Computed values

Ta3AsP2 [P-6m2], (11-20) surface, 5.0 Å film by r2SCAN -> average distance from each atom to its closest neighbor 2.525 Å, height difference between the highest and lowest nuclei in the film 4.134 Å, smallest interatomic separation 2.497 Å
MgSc$_3$Pd$_{12}$ [P4/mmm], neutral palladium vacancy (VPd) (site 2 of 5), 32-atom cell, from the pure elements by SOGGA (remark: doubtful: it includes the strain energy of another functional's geometry) -> defect formation energy 1.9 eV
Fe$_2$Pd$_7$ [Fmmm], (010) face, 11.3 Å film by PBEsol -> surface formation energy 1.8 J/m²
Al8C3N4 [R-3m], Ta substituting for Al (next to 3 C), 1 in 24 by OFR2 (remark: doubtful: it includes the strain energy of another functional's geometry) -> ΔE$_{sub}$ 1.1 eV
monoclinic Na$_3$FeF$_6$ by r2SCAN+rVV10 -> maximum site-projected spin moment 4.167 μ_B
HgZn2S2Te [Imm2], (100) surface, 6.0 Å film by HSE06 -> electron affinity χ 3.6 eV
Ga$_3$PAs$_2$ [Pm], neutral arsenic vacancy (VAs) (site 2 of 4), 24-atom cell, from the pure elements by BEEF-vdW -> defect formation energy 2.7 eV
Cd3S2Te [P3m1], (11-20) surface, 10.7 Å film by LDA -> calculated minimum vertical band gap 0.981 eV
Li$_2$SiO$_3$ [Cmc2$_1$], (110) face, 9.3 Å film by PBEsol -> E$_{vac}$ − E$_{VBM}$ 5.8 eV
Zn3AsBr2I [Pm] by PBEsol -> calculated widest band gap in the vicinity of the Fermi level 1.313 eV, calculated energy separation between the highest filled and lowest empty states 1.313 eV
In$_4$GaTe$_3$Se$_2$ [C2/m], neutral gallium-on-selenium antisite defect (GaSe), 30-atom cell, from the pure elements by r2SCAN -> defect formation energy 0.7 eV
Ba$_7$SrS$_8$ [P$\bar{6}$m2] by r2SCAN -> E$_f$ -2.4 eV per atom
WMo2Ge6 [Immm], (010) surface, 4.1 Å film by HSE06 -> density of states within about 0.2 eV of the Fermi energy 0.812 states/eV per atom
cubic CaSiO3 perovskite [Pm-3m], Co substituting for Ca, 25% Co by PBEsol (remark: doubtful: the cell's symmetry or starting geometry may have kept it from a lower structure) -> maximum site-projected spin moment 2.627 μ_B
TaIrRh [P6$_3$/mmc], (10$\bar{1}$0) face, 3.8 Å film by HSE06 (remark: doubtful: it includes the strain energy of another functional's geometry) -> surface formation energy 2.4 J/m²
Si$_4$Ge$_3$Sn [Cm] by SCAN (remark: doubtful: the gap is so narrow that the bands may be crossed or inverted) -> calculated bandgap 0.1 eV